DFT results

According to PBE0-D3(BJ)/SMD//B3LYP-D4, the cleavage of the Ge–O bond in Ge(OH)3-OH by aqueous HF2⁻ (3 further explicit waters, etchant at 1 mol/L, associative path) (remark: this method missed its lab check) has a ΔG(separated reactants → product complex) at 25 °C of -6.3 kJ mol⁻¹.

At the harmonic transition-state theory on RPBE//rev-vdW-DF2 level, the reaction Ti(CH2)(CH3)* → Ti(CH3)* + CH2* on Al-terminated Al3Ti(110) (remark: the saddle has no imaginary mode on a rigid slab) shows a log10(k_f/s⁻¹) at 200 °C of 5.8, a log10(k_f/s⁻¹) at 300 °C of 7.3, a log10(k_f/s⁻¹) at 400 °C of 8.3 and a log10(k_rev/s⁻¹) at 300 °C, per site at unit coverages of 12.1.

At the harmonic transition-state theory on optB88-vdW//rev-vdW-DF2 level, EtCp* → cyclo[C(CHCH3)CHCHCHCH]* + H* on Ru(10-11) (remark: the same calculation in rev-vdW-DF2 missed its lab check on barriers) shows a log10(k_f/s⁻¹) at 200 °C of 13.0, a log10(k_f/s⁻¹) at 300 °C of 13.1, a log10(k_f/s⁻¹) at 400 °C of 13.1 and a log10(k_rev/s⁻¹) at 300 °C, per site at unit coverages of 7.3.

At the BEEF-vdW on rescaled rev-vdW-DF2 geometries level, substitutional Ge at a top-layer Si site of the Si-terminated TaSi2(10-12) surface (remark: the same calculation in rev-vdW-DF2 missed its lab check on pure metals) shows an energy to replace one silicon atom with germanium using the elemental solids as reservoirs of -0.17 eV and an E_segr from a like site at 4.2 Å depth to this site (negative if exothermic) of -0.75 eV.

According to HSE06-D3(BJ)//r2SCAN+rVV10, the etch step (*O)3Si(CH3) + HF(g) → (*O)2SiF(CH3) + *OH (HF breaking the Si-O back bond) on amorphous SiO2 with 4.1 Si-CH3 per nm² (at the Si that starts bonded to O at 1.62, O at 1.64, O at 1.67 and C at 1.85 Å, whose 1.62 Å bond breaks, 1.45 nm² cell) (remark: may include the release of crowding strain; one patch of a glass that a learned potential made; one site of one small amorphous model) has a calculated electronic band gap of the product-adsorbed thin slab, with surface states included of 6.53 eV.

According to DFT-r2SCAN, C at the Ru(0001)/TiN(111) coincidence interface with N-terminated TiN (one solute atom per 1.01 nm², matched at 16:13 surface cells, rotated by 13.9°, TiN strained by 0.3% and 0.3%) (remark: not checked against measurements; an idealized interface, with no sites tried inside the TiN) has an energy change on moving the solute from an interstitial site in bulk Ru to the most stable segregation site of -0.33 eV.

At the transition-state theory on rev-vdW-DF2//r2SCAN+rVV10 (no better than guessing on published processes) level, the initial uptake of bis(ethylcyclopentadienyl)ruthenium after the inhibitor (dimethylamino)trimethylsilane (100 Pa; a full layer wherever it stays) on Ru(0001), with a full layer of H in fcc hollows versus methylated amorphous SiO2 (a model of SiOCH), with 2.8 Si-CH3 and 1.4 OH per nm² (precursor at 10 Pa) (remark: this method missed its lab check on sticking probabilities; first steps on ideal surfaces, not a film's selectivity; one patch of a glass that a learned potential made; the slab may have a lower form; this approach missed its lab check on selectivity; uptake on H-covered Ru may be too high) shows a log10 of the uptake rate on H-covered Ru over that on SiOCH (150 °C) of 13.9, a log10 of the uptake rate on H-covered Ru over that on SiOCH (250 °C) of 10.2 and a log10 of the uptake rate on H-covered Ru over that on SiOCH (350 °C) of 8.0.

At the HSE06-D3(BJ)//r2SCAN+rVV10 with a ωB97M-V cluster correction level, the etch step (*N)2(*NH)SiCl + HF(g) → (*N)2(*NH)SiF + HCl(g) (HF replacing Cl) on β-phase Si3N4 (0001) surface functionalized with NH2 at 6.0 groups/nm² and NH at 6.0 groups/nm² (1.50 nm² cell) (remark: not checked against measurements) shows a binding energy of the reactant to the surface (negative if bound) of -0.45 eV, an E(separated products) − E(separated reactants) of -0.50 eV, an energy change on forming the adsorbed products from the separated reactants of -0.87 eV and a desorption energy of the gas-phase product of 0.37 eV.

At the RPBE-D3//r2SCAN+rVV10 level, NO adsorbed on Si(100)-(2×1), with one Cl on each dimer atom (coverage 0.85 per nm², intact) (remark: not checked against measurements; the gap nearly closes, so it's sensitive to the cell and method; at best metastable, as a reacted form is lower in r2SCAN+rVV10) shows an E_slab+ads − E_slab − E_ads,free of -0.10 eV.

At the harmonic transition-state theory on r2SCAN+rVV10//rev-vdW-DF2 level, the dissociation of Sc(CH3C(CH2)CH3)I2* into ScI2* and CH3C(CH2)CH3* on Al/Sc-terminated Al3Sc(111) (remark: the same calculation in rev-vdW-DF2 missed its lab check on barriers) shows a log10(k_f/s⁻¹) at 200 °C of 4.0, a log10(k_f/s⁻¹) at 300 °C of 5.3, a log10(k_f/s⁻¹) at 400 °C of 6.2 and a log10(k_rev/s⁻¹) at 300 °C, per site at unit coverages of 9.1.

At the ωB97M-V//ωB97X-D3(BJ) level, gas-phase F⁻ elimination from CF3OH⁻ (a complex of weakly interacting fragments) to form CF2OH (parent molecule: trifluoromethanol) (remark: not checked against measurements) shows a dissociation energy at 0 K of 2.77 eV.

According to r2SCAN+rVV10, single Rh atom on freestanding monolayer 1H-MoSe2 with a V_Mo defect (where it lands, in a periodic sheet of 80 atoms) has an ε_HOMO relative to E_vac on the atom's side of -5.05 eV and a LUMO level, with the atom-side vacuum level as zero of -4.58 eV.

At the harmonic transition-state theory on r2SCAN+rVV10//rev-vdW-DF2 level, the reaction SiHF2* → SiHF* + F* on Mo(110) (remark: the same calculation in rev-vdW-DF2 missed its lab check on barriers) shows a log10(k_f/s⁻¹) at 200 °C of 7.4, a log10(k_f/s⁻¹) at 300 °C of 8.3, a log10(k_f/s⁻¹) at 400 °C of 9.0 and a log10(k_rev/s⁻¹) at 300 °C, per site at unit coverages of 6.0.

At the binary-encounter-Bethe (BEB) theory on Hartree-Fock orbitals with an ωB97M-V threshold level, gaseous CHFBrI (name: bromofluoroiodomethane) (remark: not checked against measurements) shows a 10 eV total electron ionisation (EI) cross-section of 0.0309 Å², a 12 eV total electron ionisation (EI) cross-section of 0.718 Å², a 15 eV total electron ionisation (EI) cross-section of 2.49 Å², a 20 eV total electron ionisation (EI) cross-section of 5.12 Å², a 30 eV total electron ionisation (EI) cross-section of 8.52 Å² and a 50 eV total electron ionisation (EI) cross-section of 11.1 Å².

According to LAK on r2SCAN geometries, an In atom (bonded to 6 O; 3.87 Å from the defect) at interstitial H (charge -1; as H on metal; nearest metals Ga at 1.6 Å, In at 2.5 Å, Ga at 3.0 Å, Ga at 3.2 Å and Ga at 3.5 Å) in amorphous In-Ga oxide (In:Ga = 1:5) (remark: such values missed their lab check, which had only other elements; a learned potential made the glass; usually not the lowest form at this charge) has a ¹¹⁵In C_Q of 153 MHz.

According to HSE06 on r2SCAN geometries, an O atom (bonded to 2 In and 1 Ga; 3.74 Å from the defect) at interstitial H (charge +1; as a hydroxyl; nearest metals Zn at 2.5 Å, In at 2.5 Å, In at 2.6 Å, Ga at 2.7 Å and In at 3.1 Å) in amorphous In-Ga-Zn oxide (In:Ga:Zn = 2:1:1) (remark: such values missed their lab check; a learned potential made the glass) has a ¹⁷O quadrupolar coupling constant C_Q of 5.86 MHz.